Calculated properties

Compound; Symmetry; Theory; Result
C15H11Br2MnN3; C2/c, No. 15; hybrid DFT (HSE06); theoretical electronic band gap 2.78 eV
holmium iron oxide Ho2Fe2O7; Fd-3m, No. 227; r2SCAN+U; atomic volume 11.3 Å3/atom